non-crystalline InGaZnO4 formed by cooling at 3 kelvin per picosecond, O atom (bonded to 2 In and 1 Ga; to 3 In and 1 Ga without the defect; 3.45 Å from the defect) at an O vacancy (charge 0; the missing O was bonded to 3 In; nearest metals In at 1.7 Å, In at 2.1 Å, In at 2.4 Å, Ga at 2.9 Å and Ga at 3.5 Å) | LAK on r2SCAN geometries (remark: such values missed their lab check; a learned potential made the glass) | oxygen-17 quadrupolar coupling C_Q: 3.03 MHz
α-cristobalite SiO2(101) with 4.9 single silanols per nm², band of the O-H stretch of weakly hydrogen-bonded OH bonded to Si (2 modes per cell) at the reacting site before the step O-H* + SiMe2(NMe2)2 → O-SiMe(NMe2)2* + CH4, 1.6 nm² cell | GGA-PBEsol | average length of the stretching bonds: 0.985 Å